Computed values

| Compound | Space group | Case | Functional | Remark | Result |
|---|---|---|---|---|---|
| tetragonal RbKAu$_2$C$_4$ | P-4m2, no. 115 | - | r²SCAN | doubtful | directionally averaged hole effective mass (harmonic mean) 0.710 m₀ |
| Pt2Cu2Al | I4/mmm | - | r²SCAN | - | ΔE$_f$ -0.57 eV atom⁻¹ |
| orthorhombic Sc$_2$AlN$_3$ | Pmmn, no. 59 | - | LDA | - | ΔE$_f$ -2.06 eV atom⁻¹ |
| cubic RbTaF$_3$ | Pm-3m, no. 221 | - | GGA-PBEsol | - | atomic volume 15.8 Å³/atom |
| tetragonal CaMgZn$_2$Al | I-4m2, no. 119 | +1.5% biaxial strain in the (001) plane | HSE | - | atomic volume 21.5 Å³/atom |
| TaPt | Cmcm | +3% biaxial strain in the (010) plane | r²SCAN | - | electronic DOS in a window of about ±0.2 eV centered on the Fermi energy 0.689 states/eV per atom; ⟨v$_F$⟩ 3.543 10⁵ m/s; strain energy E$_s$ 33.91 meV per atom; average of the two in-plane principal stresses (tension taken as positive) 10.53 GPa |
| Sr3GeO5 | P-43m | - | HSE | - | theoretical band gap 3.86 eV |
| tetragonal YCo$_2$Ge$_2$ | I4/mmm, no. 139 | -3% biaxial strain in the (001) plane | HSE | - | atomic volume 14.9 Å³/atom |
| monoclinic KLa$_2$NbO$_6$ | C2/m, no. 12 | +3% biaxial strain in the (010) plane, other dimensions held | HSE | - | theoretical direct band gap 5.253 eV; strain energy E$_s$ 16.76 meV per atom; average of the two in-plane principal stresses (tension taken as positive) 5.024 GPa |
| triclinic Cd$_6$S$_2$Te$_3$Se | P1, no. 1 | on the lattice of Hg6S2Te3Se | HSE | - | theoretical direct band gap 1.414 eV |
| triclinic N$_4$IBr$_3$Cl$_4$ | P-1, no. 2 | - | rVV10 | - | directionally averaged hole effective mass (harmonic mean) 1.537 m₀; Voigt–Reuss–Hill shear modulus 4.47 GPa; Young's modulus (Voigt–Reuss–Hill average) 11.52 GPa; highest phonon frequency at q = 0 for the cell used in the calculation 2301 cm-1; ΔH$_{mix}$ relative to NBrCl (P-1) and NICl (P-1) 2.051 meV per atom; Poisson's ratio (Hill) 0.287 |
| monoclinic BaMgTeSe | Pm, no. 6 | - | DSH | - | theoretical band gap 2.81 eV |